Calculated properties

crystal  symmetry  case  theory  work function φ [eV]
YBCO6.5 (Ba4Y2Cu6O13)  Pmmm, #47  (011) surface plane, outermost layer O (out of CuO3), subsurface Ba  r2SCAN meta-GGA  3.31